Calculated properties

Calculations on the Co-Pt-Pd compound CoPt2Pd (#123) with WC (remark: doubtful) yield an E_MAE (easy axis > 0) of 0.963 meV/atom and a magneto-crystalline anisotropy energy (MAE) per volume (positive values favour an easy axis) of 11.01 MJ/m³. With DFT (LDA), we obtain for the V-Mn-Ir-Au compound VMnIrAu (#47) (remark: doubtful) an E_MAE (easy axis > 0) of -0.565 meV/atom, a magneto-crystalline anisotropy energy (MAE) per volume (positive values favour an easy axis) of -6.711 MJ/m³, an element-resolved orbital moment for the most magnetic element of 0.018 μB, a Poisson's ratio (Voigt–Reuss–Hill average) of 0.257, a polycrystalline longitudinal sound velocity of 5.284 km s⁻¹ and a transverse elastic wave velocity in the polycrystal of 3.021 km s⁻¹. With rVV10, we obtain for the Rh-Co compound Rh5Co (#164) (+0.5% (0001) biaxial strain) (remark: doubtful: the k-mesh, or the interpolation on it, may be too coarse) an E_MAE (easy axis > 0) of 0.050 meV/atom and a magneto-crystalline anisotropy energy (MAE) per volume (positive values favour an easy axis) of 0.574 MJ/m³. With DFT (LDA), we obtain for BaCo2Ge (P63/mmc) (remark: doubtful) an E_MAE (easy axis > 0) of -0.063 meV/atom, a magneto-crystalline anisotropy energy (MAE) per volume (positive values favour an easy axis) of -0.519 MJ/m³ and an element-resolved orbital moment for the most magnetic element of 0.023 μB. With DFT (LDA), we obtain for 1T-vanadium ditelluride ((0001) biaxial strain, ε_∥ = +3%, ε_⊥ = 0) (remark: doubtful) an E_MAE (easy axis > 0) of -0.088 meV/atom, a magneto-crystalline anisotropy energy (MAE) per volume (positive values favour an easy axis) of -0.588 MJ/m³, an element-resolved orbital moment for the most magnetic element of 0.002 μB, a strain energy E_s of 17.06 meV/atom and a mean in-plane stress (negative in compression) of 3.977 GPa. With DFT-PBEsol, we obtain for iron indium nitride (Fe7InN2) (#123) (remark: doubtful) an E_MAE (easy axis > 0) of 0.026 meV/atom and a magneto-crystalline anisotropy energy (MAE) per volume (positive values favour an easy axis) of 0.390 MJ/m³. Calculations on CuFePb (P4/nmm) with rVV10 (remark: doubtful) yield an E_MAE (easy axis > 0) of -0.044 meV/atom and a magneto-crystalline anisotropy energy (MAE) per volume (positive values favour an easy axis) of -0.395 MJ/m³. With DFT-PBEsol, we obtain for the Co-Ni-Ag-Cu compound CoNiAgCu (#25) (uniaxially strained by +1% along [001]) (remark: doubtful: differences from other cells or methods may come from unequal k-meshes, smearings or other settings) an E_MAE (easy axis > 0) of 0.061 meV/atom and a magneto-crystalline anisotropy energy (MAE) per volume (positive values favour an easy axis) of 0.790 MJ/m³. With DFT (LDA), we obtain for the Co-Pt compound CoPt5 (#123) (remark: doubtful) an E_MAE (easy axis > 0) of 0.160 meV/atom and a magneto-crystalline anisotropy energy (MAE) per volume (positive values favour an easy axis) of 1.789 MJ/m³. With DFT-PBEsol, we obtain for L12 PtCo3 (-1.6% (110) biaxial strain) (remark: doubtful) an E_MAE (easy axis > 0) of 0.080 meV/atom and a magneto-crystalline anisotropy energy (MAE) per volume (positive values favour an easy axis) of 1.120 MJ/m³. When unstrained PtCo3 (phase not stated) is measured, the magnetic anisotropy constant is 2 MJ/m³ (chemically ordered). Calculations on the Co-Ag compound CoAg (#166) with DFT-PBEsol (remark: doubtful) yield an E_MAE (easy axis > 0) of -0.100 meV/atom. With DFT-PBEsol, we obtain for the Co-Pd compound CoPd3 (#166) (remark: doubtful) an E_MAE (easy axis > 0) of 0.213 meV/atom and a magneto-crystalline anisotropy energy (MAE) per volume (positive values favour an easy axis) of 2.498 MJ/m³. When Co0.25Pd0.75 (alloy, Fm-3m) is measured, the magnetic anisotropy constant is 0.07 MJ/m³ (perpendicular film anisotropy Ku = MsHk/2, 50 nm sputtered film on MgO seed, nominal composition, approximate). Calculations on the Co-Pt-Pd-Ni compound CoPtPdNi5 (#123) with DFT-PBEsol (remark: doubtful) yield an E_MAE (easy axis > 0) of -0.040 meV/atom and a magneto-crystalline anisotropy energy (MAE) per volume (positive values favour an easy axis) of -0.555 MJ/m³. With DFT (LDA), we obtain for the V-Mn-Co-Ni compound VMnCoNi (#47) (remark: doubtful) an E_MAE (easy axis > 0) of -0.013 meV/atom and a magneto-crystalline anisotropy energy (MAE) per volume (positive values favour an easy axis) of -0.197 MJ/m³. Calculations on CoNi4 (I4/mmm) (on the lattice of RhNi4) with DFT (LDA) (remark: doubtful) yield an E_MAE (easy axis > 0) of 0.006 meV/atom and a magneto-crystalline anisotropy energy (MAE) per volume (positive values favour an easy axis) of 0.091 MJ/m³. Experiment gives unstrained Co0.2Ni0.8 (alloy, Fm-3m) a magnetic anisotropy constant of -0.0004 MJ/m³ (293 K, K1; composition in %). Calculations on the Co-Pt-Fe compound CoPt2Fe (#123) with DFT-PBEsol (remark: doubtful) yield an E_MAE (easy axis > 0) of 0.902 meV/atom and a magneto-crystalline anisotropy energy (MAE) per volume (positive values favour an easy axis) of 10.97 MJ/m³.